Calculated properties

| crystal | symmetry | case | method | remark | result |
|---|---|---|---|---|---|
| a-SiC:H (42 at.% H, Si40C44H60) | - | reaction Si-H + H2 → Si-H + H2 of one molecule with one Si-H bond, at one 1.48 Å bond picked as typical, with the attacked Si bonded to H at 1.48, C at 1.85, C at 1.87 and C at 1.89 Å, and the leaving H to 1 Si | transition-state theory on r2SCAN+rVV10 | not checked against measurements; the glass is a bond-switching model; other bonds change too; no tunnelling or back reaction | lg A at 25 °C (prefactor A in s⁻¹, incl. ZPVE contribution) 10.5; common logarithm of the rate constant in s⁻¹ at T = 400 °C, given a molecule neighboring the bond -10.6; log₁₀ of the pseudo-first-order rate constant per bond in s⁻¹, in equilibrium with gas at 1 bar and 400 °C -14.0; lg A at 400 °C (prefactor A in s⁻¹, incl. ZPVE contribution) 10.4; common logarithm of the rate constant in s⁻¹ at T = 900 °C, given a molecule neighboring the bond -1.8; log₁₀ of the pseudo-first-order rate constant per bond in s⁻¹, in equilibrium with gas at 1 bar and 900 °C -5.2 |
| HZO | Pc, #7 | point defect Ga_Hf, polar orthorhombic phase, Hf and Zr in alternate (001) planes, charge -2, spin 1/2, about C1 symmetry, nucleus: O with 1 Ga at 1.96 Å, 1 Hf at 2.07 Å and 1 Zr at 2.09 Å, 1.96 Å from the atom with the most spin | DD-PBE0 on HSE06 geometries | this charge is never the stable one | isotropic ¹⁷O hyperfine constant A_iso -91.8 MHz; ¹⁷O dipolar hyperfine coupling T (A∥ = a_iso + 2T) -9.47 MHz; Voronoi spin population of the atom 0.067 electrons |
| NiCp2 adsorbed on α-cristobalite SiO2(101) with 4.9 single silanols per nm² | - | coverage 0.61 per nm², intact | r2SCAN+rVV10 | - | deformation energy of the surface 0.18 eV; ΔE_def of the adsorbate 0.01 eV; E_int between the deformed adsorbate and surface -0.89 eV; ΔEc,nl on adsorption (nonlocal dispersion term) -0.37 eV |
| non-crystalline In–Ga–Zn oxide with [In]:[Ga]:[Zn] = 5:1:3 | - | In atom (bonded to 5 O; 2.47 Å from the defect) at an O vacancy holding one H (charge -1; as H on metal; the missing O was bonded to 3 In and 1 Zn; nearest metals In at 1.7 Å, Zn at 2.1 Å, In at 2.5 Å, In at 2.6 Å and In at 3.4 Å) | DFT (r2SCAN) | such values missed their lab check, which had only other elements; a learned potential made the glass; it may ionize in a larger cell; metals trap two of the electrons, and in HSE06 such forms are almost never as stable as charge +1 | C_Q(¹¹⁵In) 190 MHz; asymmetry parameter of the nuclear quadrupole interaction 0.86 |
| amorphous oxide of In and Ga in the atomic ratio 2:1 | - | Ga atom (bonded to 4 O; 3.02 Å from the defect) at interstitial H (charge -1; as H on metal; nearest metals Ga at 1.8 Å, In at 1.8 Å, In at 2.9 Å, Ga at 3.0 Å and Ga at 3.3 Å) | HSE06 on r2SCAN geometries | such values missed their lab check; a learned potential made the glass; usually not the lowest form at this charge | gallium-71 quadrupolar coupling C_Q -11.0 MHz |
| SiH4 on β-Si3N4(0001) with surface coverages of 6.0 NH2/nm² and 6.0 NH/nm² | - | coverage 0.67 per nm², intact | HSE06-D3//r2SCAN+rVV10 | not checked against measurements | adsorbate binding energy Eb (more negative = stronger binding) -0.29 eV |
| Ta-doped 2H-WSe2 (P63/mmc, 12.5% of W sites substituted, 2.0×10²¹ cm⁻³) | - | bulk layered crystal, periodic array of neutral dopants, at the undoped r2SCAN+rVV10 lattice, no spin-orbit coupling | HSE06 on r2SCAN+rVV10 geometries | not checked against measurements | doped-to-undoped band velocity ratio at the Fermi surface, corrected for supercell band folding 1.06; spectral weight of the unfolded band at the Fermi surface 84 %; Ta contribution to the band at the Fermi level 12 %; band weight on replaced host atom (undoped, at FS) 9.4 % |
| attack of aqueous HF, accompanied by HCl, that breaks the Si–Si bond of the Si cluster model SiH2(SiH3)-SiH3 | - | 3 further explicit waters, etchant at 1 mol/L, its parts already together, direct path with no adduct | ωB97M-V/C-PCM//B3LYP-D4 | this method missed its lab check | ΔG‡ relative to separated reactants (Si-F forming, Si-Si breaking, 3 H transfers, 25 °C) 145.7 kJ/mol; Gibbs free energy of the product complex relative to the separated reactants at 25 °C -52.3 kJ/mol |